Calculated properties

crystal  space group  system  method  result
rhombohedral AuAlS2  R-3m  biaxially strained by +2% in the (0001) plane, cell otherwise fixed  DFT-PBEsol  energy relative to the unstrained cell 6.825 meV/atom; mean in-plane stress, positive in tension 2.765 GPa
monoclinic ordered AgAlS0.5Se1.5  C2  uniaxial strain ∥ [100]: +2.4%  r2SCAN+rVV10  energy relative to the unstrained cell 1.812 meV/atom; uniaxial stress, positive in tension 1.065 GPa
Ag3PS4  P-43m  +1.5% biaxial strain in the (111) plane, other dimensions held  DFT-r2SCAN  energy relative to the unstrained cell 3.665 meV/atom; mean in-plane stress, positive in tension 1.726 GPa
RbScO2  P63/mmc  +2% uniaxial strain along [1-100], other dimensions held  MS0  energy relative to the unstrained cell 4.288 meV/atom; uniaxial stress, positive in tension 4.265 GPa
orthorhombic cadmium orthostannate  Pbam  (100) in-plane biaxial strain of -1.2%  DFT-PBEsol  energy relative to the unstrained cell 2.652 meV/atom; mean in-plane stress, positive in tension -2.836 GPa
trigonal InAl2N3  P-3m1  +3% strain along [1-100], no Poisson relaxation  DFT-PBEsol  energy relative to the unstrained cell 11.44 meV/atom; uniaxial stress, positive in tension 12.38 GPa
tetragonal TaAu  P4/nmm  uniaxial strain ∥ [100]: +1.2%  PET-OMAD-S (machine-learned potential)  energy relative to the unstrained cell 1.196 meV/atom; uniaxial stress, positive in tension 1.803 GPa
monoclinic calcium metaniobate  C2/m  (001) in-plane biaxial strain of +1%  DFT-r2SCAN  energy relative to the unstrained cell 1.887 meV/atom; mean in-plane stress, positive in tension 2.183 GPa
monoclinic ordered Zn1.5Cd0.5OS  C2  (001) in-plane biaxial strain of +2%  DFT-PBEsol  energy relative to the unstrained cell 4.306 meV/atom; mean in-plane stress, positive in tension 2.131 GPa
Sn2O3  P21/c  -2.25% biaxial strain in the (001) plane  DFT-r2SCAN  energy relative to the unstrained cell 9.991 meV/atom; mean in-plane stress, positive in tension -5.163 GPa
beta-vanadium(V) oxide  -  uniaxial strain ∥ [100]: -1.2%  r2SCAN+D3(BJ)  energy relative to the unstrained cell 0.909 meV/atom; uniaxial stress, positive in tension -2.224 GPa
trigonal Cd3Zn3S2Se4  P3m1  uniaxial strain ∥ [1-100]: -0.8%  DFT-PBEsol  energy relative to the unstrained cell 0.271 meV/atom; uniaxial stress, positive in tension -0.449 GPa
monoclinic indium(III) sulfide  C2/m  biaxially strained by +3% in the (001) plane, cell otherwise fixed  PET-OMat-S+D3(BJ) (machine-learned potential)  energy relative to the unstrained cell 13.52 meV/atom; mean in-plane stress, positive in tension 2.938 GPa
cubic copper(I) tetracyanoborate  P-43m  uniaxial strain ∥ [001]: -4.5%  DFT-r2SCAN  energy relative to the unstrained cell 1.248 meV/atom; uniaxial stress, positive in tension -0.539 GPa
rhombohedral Sc3S2  R-3m  +2.4% strain along [0001], no Poisson relaxation  SevenNet-l3i5 (machine-learned potential)  energy relative to the unstrained cell 5.059 meV/atom; uniaxial stress, positive in tension 3.400 GPa
orthorhombic ordered Sn0.25Si0.25Ge0.5  Pmm2  -2.4% strain along [100], no Poisson relaxation  DFT (LDA)  energy relative to the unstrained cell 5.717 meV/atom; uniaxial stress, positive in tension -3.223 GPa
rhombohedral Pb2CdSnSe4  R3m  +1.6% strain along [0001], no Poisson relaxation  DFT-PBEsol  energy relative to the unstrained cell 1.667 meV/atom; uniaxial stress, positive in tension 1.257 GPa
α-Sr2VO4  -  biaxially strained by +2.4% in the (100) plane, cell otherwise fixed  MACE-MPA-0 (machine-learned potential)  energy relative to the unstrained cell 12.31 meV/atom; mean in-plane stress, positive in tension 5.627 GPa
monoclinic PoTeSe4  P2/m  shear strain of +5.4% between the [100] and [010] directions  rVV10  energy relative to the unstrained cell 6.301 meV/atom; shear stress 1.269 GPa
hexagonal YFI2  P6_3/mmc  (11-20) in-plane biaxial strain of -1.5%  rVV10  energy relative to the unstrained cell 2.398 meV/atom; mean in-plane stress, positive in tension -0.935 GPa
rhombohedral ScAuO2  R-3m  (0001) in-plane biaxial strain of +1%  AM05  energy relative to the unstrained cell 1.828 meV/atom; mean in-plane stress, positive in tension 2.010 GPa
orthorhombic Mg3TaN3  Cmcm  (100) in-plane biaxial strain of -2%  MACE-MPA-0 (machine-learned potential)  energy relative to the unstrained cell 3.655 meV/atom; mean in-plane stress, positive in tension -2.305 GPa
tetragonal SrZrPd2  P4/mmm  (001) in-plane biaxial strain of -0.5%  PET-OMAD-S (machine-learned potential)  energy relative to the unstrained cell 0.511 meV/atom; mean in-plane stress, positive in tension -0.767 GPa
beta-Si3N4  P63/m  +2% uniaxial strain along [0001], other dimensions held  GFN1-xTB (tight binding)  energy relative to the unstrained cell 5.166 meV/atom; uniaxial stress, positive in tension 7.178 GPa